First-principles data

We ran HSE06 with spin–orbit coupling on n-type conduction in tetragonal Ga2MgN4Sn [I-42m] and found that its maximum S²σ/τ at room temperature is 1.7 ×10¹⁰ W/(m K² s), its maximum S²σ/τ at 600 K is 4.8 ×10¹⁰ W/(m K² s) and its maximum S²σ/τ at 900 K is 8.6 ×10¹⁰ W/(m K² s).

We ran HSE06 with spin–orbit coupling on n-type conduction in orthorhombic Bi2O6Te [Cmce] and found that its maximum S²σ/τ at room temperature is 2.6 ×10¹⁰ W/(m K² s), its maximum S²σ/τ at 600 K is 7.1 ×10¹⁰ W/(m K² s) and its maximum S²σ/τ at 900 K is 14 ×10¹⁰ W/(m K² s).

When free holes in thortveitite-type calcium pyroarsenate [C2/m] is calculated with HSE06 with spin–orbit coupling, the maximum S²σ/τ at room temperature is 17 ×10¹⁰ W/(m K² s), the maximum S²σ/τ at 600 K is 25 ×10¹⁰ W/(m K² s) and the maximum S²σ/τ at 900 K is 25 ×10¹⁰ W/(m K² s).

When holes in MgHg3S4 [P-43m] is calculated with r2SCAN with spin–orbit coupling (remark: The undoped crystal's own electrons and holes change the coefficient by 10 μV/K or more up to 10¹⁹ per cm³ at 900 K, and the second set's often at heavier doping and lower temperature too. Those values hang on the gap, and on giving electrons and holes the same relaxation time. r2SCAN usually makes a gap too narrow. HSE06 gives these bands a gap of 1.36 eV), the maximum S²σ/τ at room temperature is 18 ×10¹⁰ W/(m K² s), the maximum S²σ/τ at 600 K is 49 ×10¹⁰ W/(m K² s) and the maximum S²σ/τ at 900 K is 78 ×10¹⁰ W/(m K² s).